## GeBi2Se2Te2 [R3m]
rev-vdW-DF2 results
remark: doubtful
me*: 0.14 m₀

## Zr3GeSi2N8 [#6]
DFT-LDA results
remark: doubtful
me*: 0.73 m₀

## SrFI [P4/nmm], sheet, 2 layers
PBE+D3(BJ) results
me*: 0.36 m₀

## Y3ScGaInN6 [#8]
DFT (PBE) results
me*: 0.32 m₀

## ZrSSe [#156]
rev-vdW-DF2 results
me*: 0.51 m₀

## BaSrTiSnO6 [#216]
LDA (VWN) results
remark: doubtful
me*: 2.79 m₀

## ThSiO4 [#141]
r2SCAN meta-GGA results
remark: doubtful
me*: 1.49 m₀

## BaSrTiO4 [#107]
DFT (PBE) results
me*: 0.64 m₀

## Mg2TiSn3O10 [#8]
DFT (PBE) results
me*: 0.48 m₀

## δ-GaSe
DFT-LDA results
me*: 0.10 m₀
experimental value: GaSe (phase not stated): electron mass = 1.6 m_e (along c)

## ZrTiSi2O8 [#6]
DFT-LDA results
remark: doubtful
me*: 2.46 m₀

## GeSi2N4 [Pm]
DFT (PBE) results
me*: 0.40 m₀

## ordered Sc0.5Al0.5N [#8]
DFT (PBEsol) results
me*: 0.34 m₀

## ordered GeSe0.5Te0.5 [#26]
optB88-vdW results
me*: 0.24 m₀

## ScGaIn2O6 [#146]
r2SCAN meta-GGA results
me*: 0.31 m₀

## Sc2AlInN4 [Pmm2]
r²SCAN+rVV10 results
me*: 0.55 m₀